Simulation summary

r2SCAN+rVV10 run on Ag3 Li1 Sr4 (Pmm2) finished: average volume per atom = 32.2 Å^3/atom
r²SCAN run on Te1 V3 (Pm3̄n) finished: shear modulus = 107 GPa, Young modulus = 270 GPa
RPBE run on C5 Ta5 Zr1 (Cm) finished: adsorption energy of atomic hydrogen at the GGA-RPBE level = -0.32 eV
r2SCAN+U, scaled to measurement run on ordered Mg₀.₅Cd₀.₅S (P4̄m2) finished: r²SCAN+U emission energy E_em of Mn²⁺ = 2.21 eV
r²SCAN run on ScHf2Sn (Cmcm) finished: heat of formation = -0.44 eV atom⁻¹
r2SCAN, against HSE06's band edges run on MgO (magnesium monoxide) (Fm3̄m), Li(Mg) center finished: trap depth of the deepest defect level, relative to the nearest band edge = 1.22 eV, dopant acceptor ionization energy E_A − E_V = 1.22 eV
r²SCAN run on Al1 B3 Sc1 (Cmcm) finished: heat of formation = -0.59 eV atom⁻¹
r²SCAN run on La3AlO6 (R-3) finished: average volume per atom = 15.3 Å^3/atom
r²SCAN run on K2Cu5Te5 (Cmcm) finished: density ρ = 5.53 g/cc, formation energy ΔE_cp relative to the most competing phases = -3 meV/atom, E_coh = 3.15 eV atom⁻¹, electronic density of states at the Fermi level N(E_F) = 0.19 per eV per atom
HSE run on Tl2PbO4 (Fd-3m) finished: average volume per atom = 16.5 Å^3/atom
r²SCAN run on Nb1 O5 Sb1 (C2/c) finished: net magnetization = 0.00 μB/atom
r²SCAN run on Co2 Fe5 (R3̄m) finished: maximum local moment m_max = 3.00 Bohr magnetons, magnetisation μ_0M = 2.50 T, absolute DOS spin polarization at E_F = 6 %, magnetic energy difference ΔE = E_other − E_FM (lowest-energy other order) = 200 meV per magnetic atom
QSGW with the vertex run on antiperovskite Ca₃SnO finished: vertex-corrected QSGW band gap = 0.67 eV, E_g^dir (QSGW + vertex) = 0.67 eV
r²SCAN run on 3R-LaCuO₂, V(O)⁰ center finished: change in total cell magnetization due to one vacancy = 0.00 Bohr magnetons
r²SCAN run on Ga1 Zr3 (P4₂/n) (remark: the magnetic order is undecided) finished: maximum local moment m_max = 0.08 Bohr magnetons, magnetisation μ_0M = 0.04 T, absolute DOS spin polarization at E_F = 2 %, magnetic energy difference ΔE = E_other − E_FM (lowest-energy other order) = 0.0 meV per magnetic atom
r²SCAN run on Co5 In1 Mn6 (Cmmm) finished: maximum local moment m_max = 3.37 Bohr magnetons, magnetisation μ_0M = 2.08 T, absolute DOS spin polarization at E_F = 48 %, magnetic energy difference ΔE = E_other − E_FM (lowest-energy other order) = 52 meV per magnetic atom